Simulation summary

Formula; Space group; System; Functional; Remark; Result
Pt; I4/mmm, no. 139; -; PBEsol; -; "near-Fermi-level density of states (DOS, window half-width ≈ 0.2 eV) 1.097 states/eV per atom; avg. Fermi velocity v_F 6.698 10⁵ m/s"
MgW4Ir5; P4/mmm; (110) surface, 3.9 Å film; HSE06; -; near-Fermi-level density of states (DOS, window half-width ≈ 0.2 eV) 0.717 states/eV per atom
Ag8AuPt2; C2/m, no. 12; (100) surface plane, 7.0 Å thick film; PBEsol; doubtful; near-Fermi-level density of states (DOS, window half-width ≈ 0.2 eV) 0.349 states/eV per atom
Mg3La3Pt2Pd; P-62m; -; r2SCAN; -; near-Fermi-level density of states (DOS, window half-width ≈ 0.2 eV) 0.720 states/eV per atom
AlNZr3; -; (110) slab, ca. 10 Å thick, outermost aluminum exchanged for indium; HISS; -; near-Fermi-level density of states (DOS, window half-width ≈ 0.2 eV) 0.552 states/eV per atom
Ba6IrO2; C2/m, no. 12; (010) surface plane, 6.5 Å thick film; PBEsol; -; near-Fermi-level density of states (DOS, window half-width ≈ 0.2 eV) 0.702 states/eV per atom
Zr4CuGa; P4/mcc; (101) surface, 4.1 Å film; r2SCAN+rVV10; -; near-Fermi-level density of states (DOS, window half-width ≈ 0.2 eV) 1.142 states/eV per atom
C2CrTaV; R3m, no. 160; -; PBEsol; -; "near-Fermi-level density of states (DOS, window half-width ≈ 0.2 eV) 0.699 states/eV per atom; arithmetic mean of the Voigt and Reuss shear moduli 135.1 GPa; polycrystalline Young's modulus (Hill) 348.2 GPa; C11 481.1 GPa; C12 134.9 GPa; C13 198.1 GPa"
B6Y; Pm-3m, no. 221; (110) surface plane, 14.4 Å thick film; PBEsol; -; near-Fermi-level density of states (DOS, window half-width ≈ 0.2 eV) 0.205 states/eV per atom
CN3Nb3Ti; R3m, no. 160; (11-20) surface plane, 6.2 Å thick film; r2SCAN; -; near-Fermi-level density of states (DOS, window half-width ≈ 0.2 eV) 0.510 states/eV per atom
Co4Ni; -; (110) slab, ~8 Å thick ({210} of the parent cubic lattice), outermost Co replaced by Fe; PBEsol; -; "near-Fermi-level density of states (DOS, window half-width ≈ 0.2 eV) 1.125 states/eV per atom; spin polarization ratio near the Fermi energy -66.18 %; maximum local spin moment 2.939 μB"
Ga4ScZr; Imm2, no. 44; (010) surface plane, 13.1 Å thick film; HSE12; -; near-Fermi-level density of states (DOS, window half-width ≈ 0.2 eV) 0.363 states/eV per atom
Y3Au2Ga; P4/mmm; (110) surface, 10.0 Å film; PBEsol; -; near-Fermi-level density of states (DOS, window half-width ≈ 0.2 eV) 0.726 states/eV per atom
CaCu4Ni2; I4/mmm, no. 139; (101) surface plane, 3.8 Å thick film; HISS; doubtful; near-Fermi-level density of states (DOS, window half-width ≈ 0.2 eV) 0.275 states/eV per atom
Au2CuTi; P4/mmm, no. 123; (110) surface plane, 4.2 Å thick film; r2SCAN; -; "near-Fermi-level density of states (DOS, window half-width ≈ 0.2 eV) 0.598 states/eV per atom; spin polarization ratio near the Fermi energy 30.87 %"
Ta2Zr; P63/mmc, no. 194; (10-10) surface plane, 9.6 Å thick film; MVS; -; near-Fermi-level density of states (DOS, window half-width ≈ 0.2 eV) 1.247 states/eV per atom
Sc2Y3; R-3m, no. 166; (11-20) surface plane, 3.4 Å thick film; HSE06; -; near-Fermi-level density of states (DOS, window half-width ≈ 0.2 eV) 1.704 states/eV per atom
ordered Hf0.5Zr0.5N; P-6m2, no. 187; (11-20) surface plane, 6.3 Å thick film; PBEsol; -; near-Fermi-level density of states (DOS, window half-width ≈ 0.2 eV) 0.594 states/eV per atom
IrRu3; P-6m2, no. 187; -; HSE06; -; "near-Fermi-level density of states (DOS, window half-width ≈ 0.2 eV) 0.606 states/eV per atom; avg. Fermi velocity v_F 7.453 10⁵ m/s"
AgNiPt4; P4/mmm, no. 123; (110) surface plane, 7.8 Å thick film; PBEsol; -; "near-Fermi-level density of states (DOS, window half-width ≈ 0.2 eV) 1.416 states/eV per atom; spin polarization ratio near the Fermi energy -23.61 %; maximum local spin moment 0.753 μB"
TaNbCSe2; P3m1; sheet, 1 layer; MS-B86bl; doubtful; near-Fermi-level density of states (DOS, window half-width ≈ 0.2 eV) 0.223 states/eV per atom
NbS6Sn2; P-31m, no. 162; two-dimensional (2D) nanosheet, N = 3 layers; r2SCAN; -; near-Fermi-level density of states (DOS, window half-width ≈ 0.2 eV) 0.211 states/eV per atom
Ge3Rh5; -; (100) slab, ca. 14 Å thick, outermost rhodium exchanged for palladium; PBEsol; -; near-Fermi-level density of states (DOS, window half-width ≈ 0.2 eV) 0.584 states/eV per atom
Al6Cu2NiPt; Cm, no. 8; (010) surface plane, 6.2 Å thick film; HSE06; -; near-Fermi-level density of states (DOS, window half-width ≈ 0.2 eV) 0.313 states/eV per atom